Task: estimate the r2SCAN meta-GGA result for HgPbS (Pmn2_1, #31).
Answer: formation energy -0.37 eV/atom

Measurements on unstrained Ba3V2O8 (rhombohedral, R-3m) find an optical gap of 4.0 eV (fundamental absorption boundary, optical absorption).
Q: What does DD-r2SCANH give for palmierite-type barium orthovanadate (-1.5% biaxial strain in the (0001) plane)?
A: The calculated smallest direct gap is 6.850 eV.